[CCSD(T)//ωB97X-D3(BJ)] gas-phase reaction Al(CH3)3 + SiH3NHSiH3 → Al(N(SiH3)2)(CH3)2 + CH4, second reactant: a molecular model of an imide bridge; surface modeled: silicon nitride (remark: not checked against measurements): Δ‡H at 298 K (singlet PES, referenced to separated reactants) = 12.6 kJ/mol
[r2SCAN] TiAlN2 [No. 141], bound F–vacancy pair, with the vacancy on the N site,, fluorine with 3 Al and 3 Ti in its coordination shell: smallest ħω of the three localized F modes in a rigid host lattice = 29 meV, second-lowest of the three local vibrational mode energies of F (host atoms fixed) = 34 meV, energy of the highest of the three local vibrational modes of F in a frozen host lattice = 46 meV
[r2SCAN] a-InGaZnO4 model prepared by cooling at 270 K/ps, O vacancy (charge +1; the missing O was bonded to 1 Ga and 2 Zn; nearest metals Ga at 1.6 Å, Zn at 2.0 Å, Zn at 2.4 Å, Ga at 2.7 Å and Ga at 2.7 Å) (remark: not checked against measurements; a learned potential made the glass; this form is never the stable one in HSE06): square root of the second central moment of the full EPR spectrum due to In, Ga and H hyperfine interactions = 79.3 mT, root-mean-square width of the entire electron spin resonance spectrum arising from indium, gallium and hydrogen hyperfine interactions (neglecting the nucleus that broadens it most) = 12.0 mT, unpaired-spin participation ratio relative to the cell size (about 170 atoms) = 0.039
[unimolecular rate theory on r²SCAN-D4//PBE0-D3(BJ)] gaseous AlF3, 10 Pa partial pressure, N2 buffer gas at 100 Pa (remark: the same calculation in ωB97M-V missed its lab check on main-group rates): log10 of an upper bound on the summed rates of all one-step unimolecular decomposition channels in s⁻¹ at 100 °C = -73.2, log10 of an upper bound on the summed rates of all one-step unimolecular decomposition channels in s⁻¹ at 200 °C = -54.9, log10 of an upper bound on the summed rates of all one-step unimolecular decomposition channels in s⁻¹ at 300 °C = -43.1, log10 of an upper bound on the summed rates of all one-step unimolecular decomposition channels in s⁻¹ at 400 °C = -34.8
[ωB97M-V//ωB97X-D3(BJ)] reaction AgH⁺(g) → Ag⁺(g) + H(g) (remark: not checked against measurements): 0 K dissociation energy = 0.44 eV
[B2GP-PLYP-D3(BJ)//ωB97X-D3(BJ)] Cl-atom loss on electron ionization of gaseous ZrCl4(PH3) (products: ZrCl3(PH3)⁺ + Cl + 2 e⁻) (remark: not checked against measurements): thermochemical threshold Eth(0 K) = 11.13 eV
[r2SCAN] diamond cubic Si [No. 227], complex formed by substitutional C and substitutional Te (C_Si–Te_Si), charge +1, C3v symmetry, local vibrational mode: the only one, 2-fold degenerate: harmonic frequency ω = 708 1/cm, harmonic frequency calculated in the 64-atom host supercell with one k-point = 715 1/cm, harmonic frequency with ¹³C substituted for ¹²C at the defect C atom = 686 1/cm
[r2SCAN] amorphous indium zinc oxide with an atomic In:Zn ratio of 1:2, O atom (neighbours Zn at 2.03 Å (which has 5 O), In at 2.09 Å (3 O), In at 2.11 Å (5 O), Zn at 2.14 Å (4 O); 2.93 Å from the defect) at an O vacancy (charge 0; the missing O was bonded to 3 In and 1 Zn; nearest metals In at 1.2 Å, Zn at 2.1 Å, In at 2.3 Å, In at 3.1 Å and In at 3.2 Å) (remark: such values missed their lab check; a learned potential made the glass; the structure isn't a minimum in HSE06; the sign means little, as η is near 1): C_Q (e²qQ/h) of ¹⁷O = 2.73 MHz, EFG tensor asymmetry = 0.85